* CaGa<sub>4</sub>O<sub>7</sub>(100) covered by Ir(111): r2SCAN+rVV10 with HSE06 band edges (remark: this method failed a lab check: a barrier's change between two metals on one substrate) barrier height Φ<sub>Bn</sub> 1.84 eV, barrier height Φ<sub>Bp</sub> 2.64 eV
* NiAl(111) covered by rhombohedral Al<sub>2</sub>O<sub>3</sub>(0001), which rearranged: r2SCAN+rVV10 (remark: this method missed its lab check) out-of-plane electronic dielectric constant of the film 3.09
* GaP(001) covered by HfSn: r2SCAN interface energy 0.43 J/m^2
* Mo2N on diamond(110): r2SCAN interface energy 3.52 J/m^2
* Zr on ZnS(110): r2SCAN with HSE06 band edges (remark: this method failed a lab check: a barrier's change between two contacts on one III–V crystal; this method failed a lab check: a barrier's change between two nitrides or other such compounds on Si or Ge) barrier height Φ<sub>Bn</sub> 0.87 eV, barrier height Φ<sub>Bp</sub> 2.49 eV
* In<sub>0.9375</sub>Al<sub>0.0625</sub>As<sub>0.25</sub>P<sub>0.75</sub>–InP heterointerface, pseudomorphic on InP(001): HSE06 + spin-orbit coupling barrier height for electrons going from In<sub>0.9375</sub>Al<sub>0.0625</sub>As<sub>0.25</sub>P<sub>0.75</sub> to InP 0.033 eV, barrier height for holes going from In<sub>0.9375</sub>Al<sub>0.0625</sub>As<sub>0.25</sub>P<sub>0.75</sub> to InP 0.126 eV, computed band gap of In<sub>0.9375</sub>Al<sub>0.0625</sub>As<sub>0.25</sub>P<sub>0.75</sub> 1.225 eV, computed band gap of InP 1.384 eV
* Mg<sub>3</sub>NF<sub>3</sub>(100) covered by rhombohedral BaTiO<sub>3</sub>(11-20): r2SCAN+rVV10 W<sub>sep</sub> 0.73 J/m^2, minimum atom–atom distance between film and substrate 2.02 Å, interfacial dipole energy -0.65 eV
* Pt<sub>3</sub>Mo/a-Al<sub>2</sub>O<sub>3</sub>: r2SCAN (remark: a learned potential made the glass) metal work function after separation from the dielectric 4.885 eV, ideal work of separation with unrelaxed surfaces 1.572 J/m^2
* Zr-ended aluminium diboride-structured ZrB<sub>2</sub>(0001) covered by Cu<sub>3</sub>Au(111): r2SCAN+rVV10 W<sub>sep</sub> 4.02 J/m^2, metal–substrate work of adhesion W<sub>a</sub> (not exceeding 2σ_metal) 3.26 J/m^2, equilibrium wetting angle θ<sub>eq</sub> 0 °, vertical distance across the interface 2.40 Å
* Pm-3m LaAlO3(110) on Pmc21 InGaN2(100) [wurtzite (11-20)]: r2SCAN+rVV10 with HSE06 band edges barrier height for holes going from LaAlO<sub>3</sub> to InGaN<sub>2</sub> -1.53 eV, barrier height for electrons going from InGaN<sub>2</sub> to LaAlO<sub>3</sub> 1.74 eV
* CuInTe<sub>2</sub>(001)/Ba<sub>2</sub>CaWO<sub>6</sub>(110) heterojunction: r2SCAN+rVV10 with HSE06 band edges barrier height for holes going from CuInTe<sub>2</sub> to Ba<sub>2</sub>CaWO<sub>6</sub> 3.45 eV, barrier height for electrons going from Ba<sub>2</sub>CaWO<sub>6</sub> to CuInTe<sub>2</sub> 0.03 eV
* 1L HfSe<sub>2</sub>/Ir(100) interface: r2SCAN+rVV10 (remark: the sheet didn't stay whole) work of separation without relaxation 2.566 J/m^2, out-of-plane spacing between the 2D layer and the electrode 2.405 Å, contact work function 5.746 eV, VL shift on addition of the two-dimensional layer -0.626 eV
* hexagonal NbN(10-10) covered by Pb(111): r2SCAN+rVV10 W<sub>sep</sub> 1.26 J/m^2, minimum atom–atom distance between film and substrate 2.39 Å, contact potential difference Φ(Pb) − Φ(NbN) -1.76 eV
* amorphous Hf0.8Ti0.2O1.71N0.19 on GaN: r2SCAN with hybrid band edges (remark: a learned potential made the glass; this method failed a lab check: barrier for electrons) electron injection barrier 0.955 eV
* Ca<sub>2</sub>Ta<sub>2</sub>O<sub>7</sub>(110) covered by WN(0001): r2SCAN+rVV10 minimum atom–atom distance between film and substrate 1.87 Å, interfacial dipole energy 1.34 eV
* Fm-3m NdS(100) on Ccce AuSn4(010): r2SCAN+rVV10 W<sub>sep</sub> 1.26 J/m^2, minimum atom–atom distance between film and substrate 3.21 Å, contact potential difference Φ(NdS) − Φ(AuSn<sub>4</sub>) -2.06 eV
* crystalline MgMo/a-Al<sub>2</sub>O<sub>3</sub>, with 2 O/nm² at the interface: r2SCAN (remark: a learned potential made the glass) metal work function after separation from the dielectric 3.768 eV, ideal work of separation with unrelaxed surfaces 2.617 J/m^2
* trigonal La<sub>2</sub>O<sub>3</sub>(01-11) covered by TiAl<sub>3</sub>(112): r2SCAN+rVV10 with HSE06 band edges (remark: this method failed a lab check: a barrier's change between two metals on one substrate) barrier height Φ<sub>Bn</sub> 1.48 eV, barrier height Φ<sub>Bp</sub> 3.79 eV
* Sb<sub>2</sub>Te<sub>3</sub>(0001) covered by NbPd<sub>3</sub>(112): r2SCAN+rVV10 minimum atom–atom distance between film and substrate 2.58 Å, interfacial dipole energy 0.54 eV
* F-terminated diamond(111) covered by ScAs: r2SCAN interface energy -4.59 J/m^2
* IrGe(101) covered by IrO<sub>2</sub>(110): r2SCAN+rVV10 W<sub>sep</sub> 2.29 J/m^2, minimum atom–atom distance between film and substrate 1.85 Å, contact potential difference Φ(IrO<sub>2</sub>) − Φ(IrGe) 0.97 eV
* PbSe(111)/trigonal Si<sub>3</sub>N<sub>4</sub>(10-10) heterojunction: r2SCAN+rVV10 with HSE06 band edges barrier height for holes going from PbSe to Si<sub>3</sub>N<sub>4</sub> 1.33 eV
* Fm-3m HfO2(110) on Imma SiB3(010): r2SCAN+rVV10 with HSE06 band edges barrier height for holes going from HfO<sub>2</sub> to SiB<sub>3</sub> -2.93 eV, barrier height for electrons going from SiB<sub>3</sub> to HfO<sub>2</sub> 0.32 eV
* a-La<sub>0.9</sub>Sc<sub>0.1</sub>O<sub>1.09</sub>N<sub>0.27</sub>/4H-SiC: r2SCAN with hybrid band edges (remark: a learned potential made the glass) hole injection barrier 0.322 eV